crystal & symmetry & case & theory & result \\
\hline
TaNbCN & P4/mmm & - & DFT (PBE) & density of states within about 0.2 eV of the Fermi level 0.412 states/eV per atom; mean Fermi velocity 8.183 10⁵ m/s \\
CdHgAsCl & P3m1 & at 0.5 GPa & PBE+D4 & density of states within about 0.2 eV of the Fermi level 0.161 states/eV per atom \\